First-principles data

At the LAK on r2SCAN geometries level, an O atom (bonded to 3 In; 2.79 Å from the defect) at interstitial H (charge +1; as a hydroxyl; nearest metals In at 2.6 Å, In at 2.8 Å, In at 2.8 Å, Ga at 3.3 Å and In at 3.6 Å) in amorphous In-Ga oxide (In:Ga = 2:1) (remark: such values missed their lab check; a learned potential made the glass) shows a quadrupole coupling C_Q of ¹⁷O of 4.24 MHz. At the HSE06 on r2SCAN geometries level, an O atom (bonded to 2 Ga and 1 Zn; 3.43 Å from the defect) at an O vacancy (charge 0; the missing O was bonded to 1 In and 3 Ga; nearest metals Ga at 1.4 Å, In at 2.0 Å, Ga at 2.3 Å, Ga at 2.6 Å and Ga at 3.5 Å) in amorphous mixed oxide of indium, gallium and zinc in the atomic proportions 1:2:1 (remark: such values missed their lab check; a learned potential made the glass) shows a quadrupole coupling C_Q of ¹⁷O of 4.87 MHz. At the r2SCAN with semicore states level, an O atom (bonded to 3 In and 1 Ga at 2.07 to 2.51 Å) in a-In-Ga-O (cation ratio In:Ga = 3:1) (defect-free, quenched sample 8) (remark: such values missed their lab check; a learned potential made the glass) shows a quadrupole coupling C_Q of ¹⁷O of 2.83 MHz. According to HSE06 on r2SCAN geometries, an O atom (bonded to 1 In and 3 Zn; 2.82 Å from the defect) at an O vacancy (charge +2; the missing O was bonded to 2 In and 2 Zn; nearest metals Zn at 2.2 Å, Zn at 2.7 Å, In at 2.8 Å, In at 3.0 Å and Zn at 3.1 Å) in a-In-Zn-O (cation ratio In:Zn = 1:2) (remark: such values missed their lab check; a learned potential made the glass; the sign means little, as η is near 1) has a quadrupole coupling C_Q of ¹⁷O of -2.50 MHz. According to HSE06 on r2SCAN geometries, an O atom (bonded to 2 In and 2 Zn; 3.13 Å from the defect) at interstitial H (charge -1; as H on metal; nearest metals Zn at 1.7 Å, In at 1.9 Å, Zn at 2.9 Å, Zn at 3.3 Å and Zn at 3.4 Å) in a-In-Zn-O (cation ratio In:Zn = 1:1) (remark: such values missed their lab check; a learned potential made the glass; usually not the lowest form at this charge; includes a lasting rearrangement of the glass) has a quadrupole coupling C_Q of ¹⁷O of -2.62 MHz. According to HSE06 on r2SCAN geometries, an O atom (bonded to 2 Ga and 1 Zn; 3.54 Å from the defect) at interstitial H (charge +1; as a hydroxyl; nearest metals Ga at 2.4 Å, Ga at 2.5 Å, Ga at 2.6 Å, Zn at 2.9 Å and Zn at 3.1 Å) in a-Ga-Zn-O (cation ratio Ga:Zn = 1:1) (remark: such values missed their lab check; a learned potential made the glass; includes a lasting rearrangement of the glass) has a quadrupole coupling C_Q of ¹⁷O of 5.50 MHz. According to DFT-r2SCAN, an O atom (bonded to 2 Ga and 1 Zn; 3.65 Å from the defect) at interstitial H (charge -1; as a hydroxyl; nearest metals Ga at 2.5 Å, Zn at 2.7 Å, Ga at 2.8 Å, Zn at 2.9 Å and In at 2.9 Å) in amorphous mixed oxide of indium, gallium and zinc in the atomic proportions 1:3:6 (remark: such values missed their lab check; a learned potential made the glass; metals trap two of the electrons, and in HSE06 such forms are almost never as stable as charge +1; includes a lasting rearrangement of the glass) has a quadrupole coupling C_Q of ¹⁷O of 4.61 MHz and a field-gradient asymmetry η of 0.85. According to HSE06 on r2SCAN geometries, an O atom (bonded to 4 In; 2.88 Å from the defect) at an O vacancy holding two H (charge +2; as one H on metal and a hydroxyl; the missing O was bonded to 3 In; nearest metals In at 1.9 Å, In at 2.2 Å, In at 2.7 Å, In at 3.1 Å and In at 3.3 Å) in a-In-Zn-O (cation ratio In:Zn = 5:1) (remark: such values missed their lab check; a learned potential made the glass; the sign means little, as η is near 1) has a quadrupole coupling C_Q of ¹⁷O of 2.48 MHz.